DFT results

Within r2SCAN meta-GGA, La2WO6 in P2/c, No. 13 is found to have a shear modulus of 57.1 GPa, a modulus of elasticity of 150 GPa, a Poisson's ratio ν of 0.31, a ρ_calc of 7.20 g/cm^3, a bulk modulus B of 129 GPa and a universal anisotropy index A^U of 0.17.